Relaxed structures from a DFT study of these cases:
- a regular Si-Si bond with added H near the interface of SiO2 on relaxed Si0.5Ge0.5(001)
- a regular Si-Si bond near the interface of SiO2 on relaxed Si0.5Ge0.5(001)

They can include metastable forms and reference structures, such as a clean host or a free molecule. Learned potentials proposed many of the starting structures, and made any amorphous part.

A periodic cell (Ge47H5O72Si89, charge +1), relaxed in r2SCAN:
213
Lattice="11.1006 0 0 0 11.1006 0 0.0499 0.6202 30.3851" pbc="T T T"
O 10.351 5.542 0.055
O 10.954 0.369 0.305
O 5.4 9.149 0.381
Ge 6.627 1.138 0.52
Ge 1.645 7.312 0.469
O 3.534 10.908 0.466
Si 4.634 4.739 0.718
Si 0.975 1.462 0.794
Si 9.928 10.282 0.796
Si 9.532 4.448 0.926
Si 6.524 6.274 0.907
Si 2.706 0.3 1.833
Si 5.817 8.338 1.754
Ge 5.611 2.904 1.916
Si 2.814 5.743 1.883
Ge 0.095 8.575 1.923
Si 8.232 0.163 2.04
Ge 10.988 3.029 2.105
Si 8.214 5.64 2.351
Ge 4.202 7.18 3.239
Ge 4.108 1.579 3.301
Si 1.444 4.382 3.323
Si 6.976 9.762 3.316
Si 1.521 9.892 3.309
Ge 9.731 7.197 3.365
Ge 9.59 1.573 3.456
Si 6.914 4.156 3.551
Ge 0.029 0.127 4.701
Si 2.777 2.99 4.717
Ge 0.022 5.72 4.731
Ge 5.5 5.677 4.745
Si 2.839 8.536 4.716
Ge 5.523 11.188 4.66
Si 8.356 8.529 4.779
Si 8.317 2.917 4.926
Ge 1.421 1.564 6.103
Si 4.102 4.334 6.149
Ge 1.45 7.127 6.109
Ge 6.982 7.08 6.115
Si 4.154 9.88 6.127
Si 9.719 9.89 6.14
Ge 6.924 1.463 6.166
Si 9.722 4.348 6.162
Ge 0.029 2.971 7.524
Ge 5.539 2.955 7.516
Si 2.757 5.695 7.524
Si 8.336 5.688 7.526
Ge 0.029 8.527 7.523
Ge 5.574 8.523 7.503
Si 2.782 11.243 7.499
Si 8.341 11.211 7.535
Ge 4.127 1.548 8.914
Ge 9.703 1.545 8.901
Si 1.419 4.333 8.919
Si 6.978 4.313 8.902
Ge 4.144 7.105 8.886
Ge 9.692 7.105 8.908
Si 1.438 9.889 8.915
Si 6.978 9.87 8.913
Si 2.786 2.979 10.292
Si 8.352 2.957 10.282
Ge 5.553 5.684 10.274
Ge 11.092 5.67 10.299
Si 2.797 8.511 10.29
Si 8.318 8.515 10.287
Ge 0.026 11.247 10.31
Ge 5.576 11.248 10.298
Si 9.679 9.871 11.65
Ge 1.444 1.59 11.707
Ge 7 1.578 11.7
Si 4.144 4.334 11.674
Si 9.689 4.301 11.693
Ge 1.431 7.071 11.671
Ge 6.956 7.103 11.678
Si 4.166 9.874 11.668
Si 8.307 5.666 13.037
Ge 11.066 8.477 12.998
Si 2.841 11.26 13.039
Ge 0.026 2.999 13.123
Ge 5.596 3.045 13.069
Si 2.769 5.642 13.087
Ge 5.534 8.504 13.089
Si 8.364 11.238 13.065
Si 1.387 9.881 14.276
Ge 4.252 1.579 14.435
Ge 9.703 6.997 14.416
Si 7.02 9.842 14.421
Ge 9.7 1.572 14.483
Si 6.933 4.447 14.521
Ge 4.071 7.084 14.473
Si 1.45 4.316 14.574
Si 2.622 8.518 15.73
Si 8.319 3.036 15.811
Si 8.38 8.458 15.769
Ge 0.076 11.212 15.78
Ge 5.707 11.238 15.821
Si 2.819 2.865 15.909
Ge 0.05 5.739 15.97
Ge 5.508 5.837 15.973
Ge 3.742 10.25 16.873
Si 2.002 0.843 16.983
Si 10.186 9.397 16.954
Si 0.834 7.752 17.094
Si 7.132 1.559 17.157
Ge 9.817 4.159 17.336
Si 4.217 4.26 17.262
Si 6.951 7.319 17.274
H 10.809 3.089 17.814
O 8.368 0.913 18.059
O 7.636 6.207 18.237
O 6.374 8.466 18.315
H 3.932 9.865 18.334
Si 5.494 2.629 18.418
O 3.279 5.064 18.395
O 9.783 9.819 18.501
O 1.82 0.74 18.645
O 1.06 7.656 18.743
O 4.321 1.553 18.828
Si 8.804 5.467 19.071
Si 8.908 10.992 19.189
Si 2.884 1.544 19.569
Si 2.355 4.576 19.639
O 0.876 5.195 19.556
O 9.836 6.611 19.61
O 2.215 2.995 19.651
O 6.171 3.105 19.815
Si 0.335 6.697 19.827
Si 6.549 9.098 19.797
O 7.581 10.336 19.854
O 9.857 0.66 20.275
O 8.11 4.778 20.374
O 5.105 9.613 20.355
Si 6.674 4.21 20.862
O 5.549 5.372 20.922
O 7.074 7.97 20.859
O 3.159 1.007 21.054
O 2.963 4.989 21.073
O 3.876 7.409 21.1
O 0.676 7.168 21.333
Si 4.179 5.896 21.58
Si 4.313 8.89 21.577
Si 10.407 11.383 21.756
O 9.9 9.868 21.981
O 0.904 11.386 22.044
O 3.023 9.716 22.061
Si 2.503 11.245 22.237
O 6.831 3.472 22.281
Si 6.843 7.939 22.462
O 9.728 1.259 22.84
O 5.416 8.673 22.775
Si 0.545 6.926 22.918
O 6.865 6.421 23.009
O 4.201 5.805 23.202
O 11.035 5.474 23.279
O 8.002 8.669 23.276
Si 9.532 9.109 23.345
O 10.616 7.962 23.583
O 3.04 0.651 23.682
O 1.971 7.099 23.654
Si 6.513 3.047 23.798
O 5.099 2.288 23.93
O 9.693 3.49 24.105
Si 9.221 1.972 24.185
O 7.611 1.968 24.284
Si 3.183 6.31 24.355
Si 10.086 4.979 24.485
Si 7.166 5.909 24.514
O 9.575 10.057 24.619
Si 4.003 1.418 24.73
O 6.564 4.412 24.697
O 8.766 5.884 24.707
O 2.655 5.027 25.174
O 3.921 7.305 25.398
O 9.807 1.311 25.549
O 3.093 2.465 25.552
O 6.534 6.977 25.573
O 4.691 11.527 25.832
O 10.881 4.997 25.891
Si 10.147 10.863 25.851
O 0.65 10.663 26
Si 3.107 3.912 26.235
Si 5.215 7.57 26.316
O 5.272 9.131 26.744
O 4.546 4.3 26.876
Si 4.495 10.523 27.095
O 9.463 10.281 27.206
O 2.907 10.258 27.28
Si 1.442 10.893 27.395
O 2.131 3.87 27.5
Si 10.626 4.976 27.468
O 1.402 1.366 27.713
O 5.15 6.744 27.735
O 9.087 5.445 27.799
O 10.812 3.483 28.102
Si 5.128 5.152 28.098
O 0.535 6.044 28.153
Si 1.199 2.84 28.301
O 6.655 4.624 28.283
O 5.001 11.12 28.535
Si 10.147 9.707 28.552
O 0.619 10.135 28.57
O 10.154 8.1 28.696
Si 7.981 5.226 28.924
H 6.948 7.299 28.913
Si 0.121 7.048 29.36
O 4.364 4.998 29.512
O 7.421 6.765 29.579
H 7.387 2.258 29.653
O 9.323 10.315 29.797
O 1.62 2.83 29.853
O 8.517 4.421 30.199
Si 5.042 11.234 30.175
H 2.736 8.911 30.315

A periodic cell (Ge47H5O72Si89, net moment 1 μB), relaxed in r2SCAN:
213
Lattice="11.1006 0 0 0 11.1006 0 0.0499 0.6202 30.3851" pbc="T T T"
H 2.737 8.305 0.021
O 10.426 5.591 0.153
O 10.886 0.303 0.388
O 5.37 9.183 0.407
O 3.541 10.967 0.44
Ge 6.653 1.146 0.525
Ge 1.684 7.314 0.507
H 2.989 2.972 0.674
Si 3.956 4.096 0.7
Si 0.923 1.415 0.752
Si 6.863 6.451 0.79
Si 9.56 4.453 0.924
Si 9.886 10.2 0.859
Si 5.867 8.333 1.722
Si 2.708 0.336 1.806
Ge 5.659 2.941 1.903
Si 2.788 5.725 1.935
Ge 0.119 8.548 1.965
Si 8.211 0.143 2.07
Ge 11.01 3.019 2.084
Si 8.292 5.656 2.381
Ge 4.247 7.162 3.2
Ge 4.142 1.587 3.293
Si 6.955 9.758 3.344
Si 1.547 9.908 3.304
Ge 9.602 1.573 3.44
Si 1.415 4.379 3.364
Ge 9.784 7.183 3.426
Si 6.931 4.199 3.526
Ge 0.036 0.128 4.696
Si 2.79 2.987 4.715
Ge 5.507 5.684 4.735
Si 2.872 8.524 4.682
Ge 5.514 11.187 4.682
Ge 0.03 5.702 4.799
Si 8.366 8.528 4.785
Si 8.314 2.921 4.9
Ge 1.431 1.561 6.1
Si 4.116 4.335 6.145
Ge 1.486 7.131 6.113
Ge 6.989 7.075 6.117
Si 4.149 9.868 6.132
Si 9.73 9.892 6.141
Ge 6.935 1.469 6.162
Si 9.706 4.333 6.183
Ge 0.034 2.962 7.526
Ge 5.548 2.957 7.515
Si 2.778 5.696 7.531
Si 8.33 5.683 7.539
Ge 0.044 8.525 7.518
Ge 5.58 8.519 7.503
Si 2.781 11.234 7.502
Si 8.349 11.215 7.535
Ge 4.132 1.546 8.907
Ge 9.71 1.542 8.907
Si 1.425 4.332 8.914
Si 6.976 4.311 8.914
Ge 4.158 7.104 8.896
Ge 9.7 7.104 8.903
Si 1.44 9.886 8.922
Si 6.984 9.87 8.909
Si 2.79 2.977 10.289
Si 8.357 2.955 10.286
Ge 5.556 5.683 10.287
Ge 11.096 5.668 10.296
Si 2.803 8.508 10.294
Si 8.324 8.514 10.284
Ge 0.028 11.242 10.317
Ge 5.578 11.246 10.295
Ge 1.448 1.589 11.707
Ge 7.002 1.574 11.699
Si 4.143 4.332 11.678
Si 9.694 4.302 11.696
Ge 1.432 7.068 11.67
Ge 6.963 7.102 11.681
Si 4.17 9.875 11.669
Si 9.68 9.869 11.653
Si 8.311 5.665 13.042
Ge 11.068 8.474 12.999
Si 2.843 11.26 13.04
Ge 0.029 2.999 13.125
Ge 5.596 3.04 13.068
Si 2.766 5.639 13.088
Ge 5.538 8.503 13.09
Si 8.364 11.236 13.067
Si 1.386 9.881 14.275
Ge 4.253 1.577 14.437
Ge 9.706 6.998 14.42
Si 7.02 9.842 14.424
Ge 9.699 1.573 14.483
Si 6.933 4.441 14.521
Ge 4.068 7.084 14.469
Si 1.45 4.315 14.58
Si 2.619 8.517 15.729
Si 8.316 3.03 15.816
Si 8.381 8.46 15.772
Ge 0.075 11.212 15.78
Ge 5.705 11.235 15.824
Si 2.822 2.863 15.912
Ge 0.048 5.738 15.976
Ge 5.503 5.833 15.966
Ge 3.738 10.249 16.873
Si 2.001 0.842 16.984
Si 10.183 9.405 16.962
Si 0.83 7.756 17.093
Si 7.122 1.556 17.163
Ge 9.808 4.161 17.34
Si 4.213 4.264 17.267
Si 6.942 7.317 17.26
H 10.797 3.092 17.825
O 8.347 0.912 18.082
O 7.621 6.205 18.227
O 6.358 8.466 18.294
H 3.922 9.865 18.334
Si 5.491 2.633 18.426
O 3.258 5.072 18.383
O 9.788 9.835 18.51
O 1.817 0.736 18.646
O 1.057 7.664 18.742
O 4.312 1.564 18.837
Si 8.79 5.476 19.067
Si 8.894 10.989 19.208
O 0.851 5.203 19.54
Si 2.871 1.552 19.571
O 2.191 3.001 19.63
Si 2.33 4.582 19.624
O 9.819 6.629 19.591
O 6.197 3.085 19.818
Si 0.318 6.707 19.82
Si 6.526 9.081 19.785
O 7.573 10.305 19.859
O 9.824 0.664 20.304
O 5.081 9.606 20.329
O 8.096 4.799 20.375
O 7.024 7.933 20.836
Si 6.675 4.199 20.871
O 5.514 5.325 20.925
O 3.143 1.028 21.06
O 2.929 4.994 21.058
O 3.874 7.399 21.1
O 0.652 7.182 21.323
Si 4.155 5.88 21.584
Si 4.294 8.891 21.562
Si 10.392 11.4 21.786
O 3.003 9.721 22.034
O 9.88 9.89 22.018
O 0.893 11.393 22.038
Si 2.491 11.251 22.238
O 6.876 3.461 22.284
Si 6.802 7.916 22.444
O 5.401 8.698 22.754
O 9.744 1.287 22.875
Si 0.519 6.923 22.909
O 6.78 6.409 23.007
O 10.983 5.475 23.235
O 4.154 5.776 23.198
O 7.988 8.617 23.229
Si 9.498 9.093 23.357
O 1.942 7.082 23.639
O 10.604 7.966 23.586
O 3.027 0.645 23.683
Si 6.527 3.031 23.797
O 5.155 2.194 23.863
O 7.666 2.025 24.334
Si 9.275 1.972 24.256
O 9.838 3.459 24.26
Si 3.179 6.35 24.362
Si 10.085 5.011 24.498
Si 7.099 5.892 24.514
O 8.7 5.824 24.638
Si 4.013 1.426 24.709
O 6.477 4.4 24.682
O 9.46 10.005 24.655
O 2.706 5.12 25.277
O 3.939 7.431 25.284
O 3.145 2.554 25.453
O 9.829 1.231 25.585
O 6.504 6.961 25.584
O 4.658 11.555 25.845
O 10.879 5.235 25.881
Si 10.105 10.77 25.88
O 0.6 10.476 25.985
Si 3.161 3.936 26.266
Si 5.183 7.598 26.305
O 5.274 9.161 26.724
O 4.591 4.246 26.95
Si 4.481 10.53 27.098
O 2.891 10.25 27.274
O 9.431 10.238 27.255
Si 1.409 10.85 27.346
O 1.326 1.349 27.472
O 2.14 3.816 27.486
Si 10.59 5.04 27.45
O 4.957 6.753 27.667
O 9.084 5.532 27.81
O 10.751 3.474 27.886
Si 1.104 2.788 28.146
Si 5.116 5.21 28.137
O 0.571 5.961 28.24
O 6.654 4.769 28.36
O 4.987 11.135 28.531
Si 10.155 9.678 28.59
O 0.602 10.205 28.596
O 10.263 8.077 28.679
Si 7.983 5.418 28.987
Si 0.183 7.026 29.4
O 4.299 5.071 29.513
O 7.55 6.863 29.646
H 7.447 2.283 29.686
O 1.415 2.673 29.709
O 9.312 10.22 29.852
O 8.597 4.457 30.158
Si 5.05 11.257 30.169

A periodic cell (Ge47H5O72Si89, charge -1), relaxed in r2SCAN:
213
Lattice="11.1006 0 0 0 11.1006 0 0.0499 0.6202 30.3851" pbc="T T T"
H 2.673 8.398 -0.001
O 10.391 5.593 0.089
O 10.911 0.34 0.362
O 5.328 9.157 0.434
H 1.968 4.48 0.525
Ge 1.66 7.364 0.486
O 3.516 10.965 0.467
Ge 6.63 1.134 0.557
Si 4.745 4.761 0.672
Si 6.626 6.295 0.726
Si 0.935 1.447 0.807
Si 9.531 4.464 0.887
Si 9.899 10.247 0.855
Si 2.634 5.431 1.527
Si 5.784 8.252 1.744
Si 2.69 0.32 1.845
Ge 5.637 2.929 1.936
Ge 0.099 8.563 1.964
Si 8.201 0.13 2.083
Ge 10.96 3.033 2.107
Si 8.192 5.637 2.32
Ge 4.077 7.05 3.129
Ge 4.112 1.597 3.302
Si 1.426 4.37 3.333
Si 6.934 9.705 3.307
Si 1.534 9.889 3.332
Ge 9.578 1.568 3.45
Ge 9.72 7.162 3.368
Si 6.933 4.17 3.569
Ge 0.027 0.129 4.699
Si 2.77 2.995 4.725
Ge 0.027 5.713 4.743
Ge 5.474 5.7 4.693
Si 2.89 8.508 4.681
Ge 5.51 11.168 4.651
Si 8.348 8.513 4.772
Si 8.323 2.915 4.931
Ge 1.426 1.556 6.106
Si 4.119 4.341 6.133
Ge 1.467 7.138 6.09
Ge 6.972 7.054 6.099
Si 4.139 9.871 6.127
Si 9.715 9.881 6.13
Ge 6.92 1.452 6.153
Si 9.726 4.344 6.171
Ge 0.037 2.967 7.526
Ge 5.539 2.95 7.504
Si 2.76 5.693 7.51
Si 8.331 5.682 7.527
Ge 0.035 8.521 7.51
Ge 5.577 8.515 7.487
Si 2.783 11.235 7.505
Si 8.337 11.203 7.528
Ge 4.128 1.549 8.911
Ge 9.702 1.539 8.894
Si 1.427 4.332 8.915
Si 6.977 4.302 8.9
Ge 4.146 7.102 8.876
Ge 9.694 7.101 8.9
Si 1.436 9.881 8.914
Si 6.976 9.859 8.906
Si 8.353 2.95 10.281
Si 2.79 2.979 10.293
Ge 5.549 5.678 10.269
Ge 11.094 5.666 10.292
Si 2.798 8.503 10.287
Si 8.319 8.508 10.283
Ge 0.023 11.24 10.306
Ge 5.574 11.241 10.291
Si 9.678 9.865 11.649
Ge 1.444 1.584 11.701
Ge 7.001 1.567 11.696
Si 4.144 4.333 11.677
Si 9.692 4.297 11.69
Ge 1.433 7.063 11.669
Ge 6.956 7.093 11.673
Si 4.167 9.869 11.665
Si 8.307 5.659 13.037
Ge 11.068 8.471 12.996
Si 2.84 11.253 13.036
Ge 0.028 2.994 13.121
Ge 5.597 3.037 13.066
Si 2.767 5.636 13.092
Ge 5.536 8.497 13.086
Si 8.363 11.229 13.067
Si 1.387 9.874 14.276
Ge 4.252 1.572 14.434
Ge 9.704 6.993 14.415
Si 7.02 9.832 14.424
Ge 9.701 1.566 14.48
Si 6.933 4.436 14.521
Ge 4.07 7.081 14.474
Si 1.449 4.308 14.577
Si 2.62 8.511 15.734
Si 8.317 3.023 15.815
Si 8.382 8.45 15.777
Ge 0.077 11.207 15.782
Ge 5.706 11.229 15.823
Si 2.82 2.856 15.911
Ge 0.048 5.732 15.972
Ge 5.507 5.83 15.972
Ge 3.741 10.242 16.878
Si 2.003 0.835 16.988
Si 10.187 9.396 16.961
Si 0.831 7.746 17.097
Si 7.128 1.549 17.163
Ge 9.812 4.151 17.337
Si 4.213 4.255 17.261
Si 6.951 7.305 17.273
H 10.804 3.085 17.825
O 8.356 0.909 18.086
O 7.625 6.189 18.243
O 6.38 8.454 18.318
H 3.928 9.86 18.34
Si 5.492 2.627 18.418
O 3.265 5.057 18.391
O 9.793 9.826 18.511
O 1.82 0.731 18.653
O 1.055 7.65 18.749
O 4.317 1.555 18.836
Si 8.797 5.454 19.074
Si 8.909 10.987 19.207
Si 2.88 1.54 19.575
Si 2.345 4.571 19.638
O 0.866 5.191 19.564
O 9.825 6.606 19.604
O 2.203 2.99 19.653
O 6.18 3.094 19.814
Si 0.323 6.694 19.831
Si 6.554 9.076 19.804
O 7.591 10.31 19.871
O 9.85 0.661 20.297
O 8.107 4.769 20.382
O 5.109 9.598 20.351
Si 6.672 4.195 20.872
O 5.541 5.35 20.92
O 7.066 7.94 20.862
O 3.159 1.007 21.06
O 2.957 4.983 21.067
O 3.883 7.396 21.104
O 0.651 7.176 21.334
Si 4.176 5.88 21.588
Si 4.318 8.879 21.578
Si 10.41 11.399 21.782
O 3.024 9.706 22.045
O 9.88 9.897 22.02
O 0.912 11.374 22.039
Si 2.511 11.236 22.245
O 6.827 3.45 22.284
Si 6.838 7.913 22.47
O 5.423 8.674 22.77
O 9.774 1.306 22.86
Si 0.526 6.925 22.923
O 6.84 6.402 23.024
O 4.19 5.774 23.202
O 10.971 5.49 23.26
O 8.011 8.632 23.265
Si 9.523 9.114 23.376
O 1.961 7.05 23.633
O 10.642 7.997 23.599
O 3.053 0.626 23.685
Si 6.518 3.03 23.81
O 5.121 2.242 23.933
Si 9.248 1.985 24.224
O 9.715 3.504 24.191
O 7.636 1.966 24.282
Si 3.194 6.319 24.366
Si 10.079 5.015 24.526
Si 7.139 5.906 24.545
Si 4.002 1.407 24.748
O 6.557 4.397 24.694
O 8.74 5.895 24.718
O 9.506 10.054 24.654
O 2.728 5.066 25.251
O 3.927 7.406 25.298
O 3.075 2.487 25.494
O 9.82 1.295 25.569
O 6.495 6.973 25.584
O 10.918 5.112 25.892
Si 10.117 10.84 25.889
O 4.667 11.526 25.864
O 0.614 10.589 26.004
Si 3.163 3.894 26.268
Si 5.166 7.566 26.33
O 5.234 9.123 26.775
O 4.632 4.155 26.879
Si 4.471 10.516 27.138
O 9.425 10.304 27.248
O 2.876 10.271 27.294
Si 1.407 10.902 27.393
O 2.188 3.852 27.527
Si 10.651 5.06 27.483
O 1.351 1.393 27.588
O 4.948 6.656 27.647
O 9.149 5.574 27.801
O 10.828 3.532 28.036
O 6.771 4.719 28.147
Si 5.206 5.101 28.061
O 0.605 6.07 28.186
Si 1.183 2.84 28.267
Si 10.125 9.715 28.59
O 0.581 10.212 28.597
O 4.978 11.123 28.563
O 10.193 8.114 28.659
Si 8.004 5.403 28.93
Si 0.157 7.089 29.38
O 4.52 4.861 29.494
O 7.452 6.788 29.611
H 7.403 2.269 29.703
O 1.566 2.722 29.814
O 9.302 10.28 29.849
O 8.593 4.435 30.108
Si 5.029 11.238 30.213

A periodic cell (Ge47H5O72Si89, net moment 1 μB), relaxed in r2SCAN:
213
Lattice="11.1006 0 0 0 11.1006 0 0.0499 0.6202 30.3851" pbc="T T T"
H 2.718 8.364 0.027
O 10.435 5.573 0.111
O 10.919 0.353 0.357
O 5.384 9.179 0.392
Ge 6.631 1.156 0.535
Ge 1.661 7.368 0.491
O 3.531 10.941 0.466
H 2.091 4.457 0.567
Si 4.773 4.782 0.696
Si 6.657 6.302 0.724
Si 0.949 1.454 0.8
Si 9.902 10.259 0.832
Si 9.543 4.458 0.89
Si 2.644 5.455 1.578
Si 5.849 8.286 1.688
Si 2.698 0.313 1.832
Ge 5.631 2.923 1.939
Ge 0.089 8.569 1.954
Si 8.203 0.144 2.062
Ge 10.969 3.029 2.112
Si 8.209 5.637 2.323
Ge 4.221 7.158 3.199
Ge 4.109 1.588 3.299
Si 6.948 9.723 3.312
Si 1.521 9.896 3.317
Si 1.423 4.364 3.358
Ge 9.724 7.166 3.368
Ge 9.579 1.562 3.451
Si 6.941 4.16 3.555
Ge 0.021 0.124 4.702
Si 2.772 2.979 4.731
Ge 5.49 5.661 4.724
Si 2.845 8.509 4.689
Ge 5.511 11.171 4.652
Ge 0.016 5.712 4.751
Si 8.351 8.512 4.772
Si 8.321 2.907 4.931
Ge 1.415 1.552 6.11
Si 4.104 4.325 6.15
Ge 1.453 7.122 6.107
Ge 6.971 7.067 6.108
Si 4.145 9.863 6.121
Si 9.712 9.878 6.135
Ge 6.919 1.449 6.159
Si 9.72 4.335 6.174
Ge 5.536 2.941 7.513
Ge 0.029 2.961 7.532
Si 2.757 5.687 7.523
Si 8.325 5.675 7.527
Ge 0.026 8.519 7.518
Ge 5.569 8.511 7.497
Si 2.775 11.225 7.5
Si 8.335 11.2 7.532
Ge 4.123 1.536 8.91
Ge 9.697 1.534 8.9
Si 1.419 4.325 8.921
Si 6.971 4.299 8.904
Ge 4.142 7.097 8.886
Ge 9.686 7.096 8.902
Si 1.431 9.877 8.918
Si 6.972 9.858 8.91
Si 8.348 2.946 10.283
Si 2.784 2.968 10.292
Ge 5.547 5.674 10.275
Ge 11.086 5.661 10.296
Si 2.792 8.499 10.292
Si 8.313 8.504 10.285
Ge 0.019 11.236 10.31
Ge 5.57 11.236 10.296
Ge 1.439 1.579 11.706
Ge 6.995 1.565 11.699
Si 4.14 4.324 11.676
Si 9.685 4.292 11.693
Ge 1.424 7.061 11.671
Ge 6.952 7.091 11.678
Si 4.162 9.865 11.668
Si 9.673 9.86 11.65
Si 8.303 5.656 13.039
Ge 11.061 8.467 12.998
Si 2.836 11.25 13.039
Ge 0.022 2.99 13.123
Ge 5.592 3.033 13.069
Si 2.762 5.631 13.087
Ge 5.53 8.494 13.089
Si 8.358 11.227 13.066
Si 1.381 9.871 14.276
Ge 4.247 1.567 14.435
Ge 9.699 6.989 14.418
Si 7.015 9.832 14.424
Ge 9.694 1.563 14.482
Si 6.929 4.434 14.522
Ge 4.065 7.075 14.472
Si 1.444 4.305 14.577
Si 2.615 8.507 15.73
Si 8.313 3.023 15.814
Si 8.377 8.449 15.775
Ge 0.071 11.203 15.781
Ge 5.702 11.227 15.824
Si 2.816 2.854 15.909
Ge 0.044 5.729 15.973
Ge 5.503 5.827 15.97
Ge 3.736 10.238 16.875
Si 1.998 0.833 16.985
Si 10.182 9.393 16.961
Si 0.827 7.744 17.095
Si 7.125 1.549 17.163
Ge 9.81 4.149 17.338
Si 4.211 4.252 17.26
Si 6.945 7.306 17.272
H 10.802 3.079 17.816
O 8.357 0.906 18.074
O 7.625 6.189 18.234
O 6.371 8.454 18.314
H 3.924 9.853 18.335
Si 5.488 2.624 18.422
O 3.263 5.06 18.381
O 9.787 9.823 18.509
O 1.816 0.728 18.647
O 1.053 7.648 18.744
O 4.314 1.547 18.828
Si 8.794 5.456 19.071
Si 8.902 10.986 19.204
O 0.862 5.187 19.548
Si 2.876 1.538 19.57
O 2.205 2.989 19.638
Si 2.343 4.57 19.628
O 9.824 6.605 19.599
O 6.17 3.093 19.817
Si 0.323 6.689 19.826
Si 6.543 9.08 19.8
O 7.579 10.314 19.86
O 9.84 0.662 20.293
O 5.097 9.601 20.345
O 8.102 4.769 20.375
Si 6.667 4.2 20.869
O 5.538 5.358 20.915
O 7.059 7.946 20.857
O 3.153 1.01 21.056
O 2.954 4.983 21.058
O 3.872 7.4 21.098
O 0.659 7.161 21.329
Si 4.17 5.885 21.579
Si 4.306 8.883 21.573
Si 10.401 11.395 21.777
O 3.013 9.712 22.045
O 9.888 9.884 22.004
O 0.902 11.387 22.038
Si 2.5 11.242 22.239
O 6.827 3.462 22.285
Si 6.83 7.923 22.465
O 5.412 8.677 22.765
O 9.746 1.285 22.861
Si 0.526 6.911 22.917
O 6.839 6.413 23.022
O 4.184 5.779 23.193
O 10.986 5.47 23.258
O 7.998 8.651 23.261
Si 9.521 9.104 23.358
O 1.954 7.054 23.643
O 10.619 7.968 23.581
O 3.039 0.639 23.68
Si 6.51 3.041 23.808
O 5.108 2.258 23.923
Si 9.234 1.976 24.223
O 9.726 3.487 24.192
O 7.623 1.977 24.29
Si 3.196 6.325 24.36
Si 10.083 5.001 24.515
Si 7.141 5.909 24.538
O 9.535 10.039 24.639
Si 3.995 1.415 24.735
O 6.542 4.408 24.695
O 8.742 5.88 24.709
O 2.742 5.072 25.255
O 3.936 7.41 25.294
O 3.078 2.487 25.51
O 9.801 1.282 25.572
O 6.509 6.977 25.587
O 4.667 11.528 25.844
O 10.916 5.106 25.889
Si 10.123 10.832 25.876
O 0.624 10.606 26.007
Si 3.163 3.899 26.271
Si 5.177 7.574 26.319
O 5.244 9.131 26.77
O 4.62 4.16 26.916
Si 4.476 10.524 27.115
O 9.436 10.272 27.232
O 2.884 10.275 27.3
Si 1.414 10.901 27.396
O 2.173 3.861 27.523
Si 10.65 5.055 27.475
O 1.353 1.387 27.628
O 4.959 6.675 27.648
O 9.149 5.575 27.805
O 10.821 3.533 28.047
Si 5.197 5.125 28.073
O 6.756 4.718 28.184
O 0.605 6.067 28.186
Si 1.18 2.848 28.268
O 4.986 11.145 28.54
Si 10.131 9.708 28.58
O 0.591 10.19 28.596
O 10.191 8.107 28.703
Si 8.008 5.401 28.93
Si 0.163 7.076 29.382
O 4.506 4.927 29.521
O 7.468 6.793 29.614
H 7.412 2.303 29.693
O 1.57 2.764 29.824
O 9.303 10.298 29.83
O 8.601 4.441 30.115
Si 5.041 11.259 30.179
